At the B2GP-PLYP-D3(BJ)//ωB97X-D3(BJ) level, gaseous Ru(OMe)3⁻ (triplet, anion of: trimethoxoruthenium) (remark: a ground state's spin is unsure) shows an electronic energy of the singlet state with respect to the triplet state of 0.04 eV and an electronic energy of the quintet relative to the triplet of 0.26 eV.

At the binary-encounter-Bethe (BEB) theory on Hartree-Fock orbitals with an ωB97M-V threshold level, gaseous AlMe2(iBu) (name: isobutyldimethylaluminium) (remark: not checked against measurements) shows a total electron impact ionisation cross-section at 70 eV of 19.9 Å², a total electron impact ionisation cross-section at 100 eV of 19.2 Å², a total electron impact ionisation cross-section at 200 eV of 14.9 Å², a total electron impact ionisation cross-section at 500 eV of 8.60 Å² and a total electron impact ionisation cross-section at 1000 eV of 5.17 Å².

At the r2SCAN ΔSCF on r2SCAN+rVV10 geometries level, an F atom (bonded to Si; accepting 2 H bonds from O; one of 4 alike) of intact adsorbed SiF4 on α-Al2O3 (0001) (hydroxylated, bridging OH: 15.3 nm⁻²) (coverage 0.73 per nm²) (remark: not checked against measurements; a bond of the surface opens) shows a ΔBE(F 1s) vs. F bonded to Si in SiF4(g) of -4.38 eV, an initial-state contribution to the F 1s core-level shift relative to F bonded to Si in gas-phase SiF4 of -2.77 eV and a screening contribution to the F 1s binding energy shift with respect to F bound to Si in gaseous SiF4 of -1.61 eV.

At the DD-PBE0 level, N on O's site in amorphous In-Ga-Zn oxide (In:Ga:Zn = 10:1:1) (mean over sites, Fermi level at the conduction band minimum, against ½N2 and ½O2) (remark: a learned potential made the glass; not checked against measurements, and a related check on crystals missed; a single hole may be bound too weakly) shows an E_f (q = 0) of 4.65 eV.

According to r2SCAN+rVV10, the band of the symmetric Si-Cl stretch of Cl bonded to Si (mixed with the motion of the slab's own bonds; skeletal bend at Si bonded to three Cl and O; one mode per cell) at the reacting site before the step O-H* + O-SiCl3* → (O)2SiCl2* + HCl (earlier: SiCl4 binds at O-H and loses Cl as HCl) on a-SiO2 surface at a coverage of 4.1 OH/nm² (1.5 nm² cell) (remark: one small patch, and a learned potential made the glass) has an avg. bond length (stretching bonds) of 2.022 Å and a Cartesian IFC between the bonded atoms in the bond direction of 16.2 eV/Å².

At the r2SCAN+rVV10 level, one Cu atom on free-standing monolayer 1T-ZrS2 with one S vacancy in the upper face (where it lands from above) (remark: the spin state depends on the k-mesh) shows an atomic moment of copper by Hirshfeld analysis of 0.01 μB and a net spin magnetization of 1 μB.

At the transition-state theory on r2SCAN+rVV10 level, isolated Pd_ad on pseudomorphic Pd_2ML/Ru(0001) (remark: not checked against measurements; the added element's arrangement is assumed; only a scale, as the barrier is under 3 kT) shows a Γ_hop per path in the easiest direction at 250 °C of 1.5e+11 s⁻¹ and a Γ_hop per path in the easiest direction at 400 °C of 2.5e+11 s⁻¹.

At the r2SCAN-D4//ωB97X-D3(BJ) level, the MoHCl + H⁺ + 2e⁻ channel in the electron ionization of gas-phase MoH2Cl (remark: not checked against measurements) shows a thermochemical threshold Eth(0 K) of 16.08 eV.

According to PBEsol on r2SCAN geometries, shear displacement of 1/3[1-100] across the (0001) slip plane in Zr (zirconium) [P6_3/mmc, No. 194] (under 3% compressive strain along the plane's normal, counting the work against that constant stress) (remark: not checked against measurements) has an unstable stacking-fault energy, relaxed only along the normal of 249 mJ/m² and a γ-surface energy at the full slip vector, atoms relaxed only perpendicular to the slip plane of 199 mJ/m².

According to HSE, Ga on Ti's site in rutile TiO2 [P42/mnm] (charge 0, spin 1/2, about C1 symmetry, nucleus: Ti with 6 O at 1.91 to 2.02 Å, 4.57 Å from the atom with the most spin) has a principal titanium-47 hyperfine parameter closest to zero of -0.14 MHz, a principal titanium-47 hyperfine parameter of intermediate magnitude of -0.15 MHz, a principal value of A(⁴⁷Ti) with the largest magnitude of -0.56 MHz and a core-polarization contribution to the ⁴⁷Ti isotropic hyperfine coupling of -0.01 MHz.

At the harmonic transition-state theory on RPBE//rev-vdW-DF2 level, N atom transfer from adsorbed CH2N to the Si-terminated (112) surface of tetragonal WSi2, leaving CH2* (remark: the surface itself rearranges) shows a log10 k_fwd (s⁻¹) at 200 °C of 2.3, a log10 k_fwd (s⁻¹) at 300 °C of 4.2, a log10 k_fwd (s⁻¹) at 400 °C of 5.6 and a log10 of the reverse reaction rate per site in s⁻¹ at unit coverages and 300 °C of 0.3.

According to harmonic transition-state theory on rev-vdW-DF2, H loss from CH3CH2CH2C* to give CH3CH2CHC* and H* on Si-terminated C49-TiSi2(021) (a axis shortest, b axis longest) (remark: this method missed its lab check on barriers) has a log10 k_fwd (s⁻¹) at 200 °C of 3.3, a log10 k_fwd (s⁻¹) at 300 °C of 4.9, a log10 k_fwd (s⁻¹) at 400 °C of 6.0 and a log10 of the reverse reaction rate per site in s⁻¹ at unit coverages and 300 °C of 6.5.

At the ωB97M-V//ωB97X-D3(BJ) level, gaseous OCH3⁻ (anion of: methoxy radical) shows a ground-state spin multiplicity (2S + 1) of 1.

At the HSE06 on r2SCAN geometries level, an O atom (bonded to 2 In and 1 Ga at 1.84 to 2.15 Å) in amorphous InGaZnO4 of low density (5.53 g/cm³) (defect-free, quenched sample 6) (remark: such values missed their lab check; a learned potential made the glass) shows an electric quadrupole coupling constant C_Q of the O-17 nucleus of 5.25 MHz.

According to r2SCAN+rVV10 on r2SCAN geometries, an excess Rb atom in non-crystalline Al2O3 (charge +1, mean over cells) (remark: not checked against measurements; a learned potential made the glass; a lower path may be missing) has a diffusion barrier for 10 Å of travel starting at the global-minimum site of 4.91 eV.

According to ωB97M-V without VV10//ωB97X-D3(BJ), gaseous In(CF3)2 (name: bis(trifluoromethyl)indium) has a dipole moment μ of 2.96 D.